DFT results

MS-B86bl gives the (11-20) surface of InAl2PSb2 (P3m1) (8.5 Å film) a calculated minimum vertical band gap of 1.264 eV.
r2SCAN+SOC predicts that CdSn2Te3 (Fmmm) has an atomic volume of 30.9 Å³ per atom.